Simulation summary

Within PBEsol, Ge_Ni^× (4-fold site) in La2Ni3GaGe4 in P-4m2 (cell size N_atoms = 30) is found to have a DOS near E_F (about ±0.4 eV) of 0.359 states/eV per atom.

Ga_As^× in Ba2GaAsP in Pmmn (cell size N_atoms = 30) was studied in PBEsol, where its DOS near E_F (about ±0.4 eV) equals 0.388 states/eV per atom.

BaFeN3 in P-1 was studied in HSE06 (remark: doubtful: the average over energy may be far from the value at the Fermi level itself, and can even change the other way), where its DOS near E_F (about ±0.4 eV) equals 0.070 states/eV per atom.

Within HSE06, V_Ru^× (site 1 of 2) in Y5Ru2Au in Fmmm (cell size N_atoms = 32) is found to have a DOS near E_F (about ±0.4 eV) of 0.691 states/eV per atom.

P_Al in CuAl2O4 in I4_1/amd (1 of 8 replaced) was studied in HSE06, where its DOS near E_F (about ±0.4 eV) equals 0.125 states/eV per atom, its spin polarisation near the Fermi level equals -100 %, its net spin magnetic moment per cell equals 2 μB and its maximum site-projected spin moment equals 0.479 μB.

Te_i^× in Sc4P3Te in P6_3/mmc (cell size N_atoms = 48) was studied in r2SCAN, where its DOS near E_F (about ±0.4 eV) equals 0.293 states/eV per atom.

Within r2SCAN, In_Cr in Cu3Au-type CrPt3 (1 of 8 replaced) is found to have a DOS near E_F (about ±0.4 eV) of 1.065 states/eV per atom, a spin polarisation near the Fermi level of 46.83 % and a maximum site-projected spin moment of 3.239 μB.

Bi substituting for Pd in PdSnF6 in P-31c (25% Bi) was studied in LDA (remark: doubtful: the average over energy may be far from the value at the Fermi level itself, and can even change the other way), where its DOS near E_F (about ±0.4 eV) equals 0.484 states/eV per atom.

Within PBEsol, V_Ir^× in Y2IrIn in P4/mmm (cell size N_atoms = 32) is found to have a DOS near E_F (about ±0.4 eV) of 0.573 states/eV per atom.

Within HSE12s, Ir4Cu3O12 in Im-3 is found to have a DOS near E_F (about ±0.4 eV) of 0.388 states/eV per atom.

TaMnIrRh in I-4m2 was studied in HISS, where its DOS near E_F (about ±0.4 eV) equals 0.356 states/eV per atom and its maximum site-projected spin moment equals 4.315 μB.

Within r2SCAN+rVV10, V substituting for Pt (site 1 of 3) in Pt3Al in P4/mbm (1 in 24) (remark: doubtful: the cell's symmetry or starting geometry may have kept it from a lower structure) is found to have a DOS near E_F (about ±0.4 eV) of 0.513 states/eV per atom, a spin polarisation near the Fermi level of 11.26 %, a net spin magnetic moment per cell of 1.005 μB and a maximum site-projected spin moment of 1.254 μB.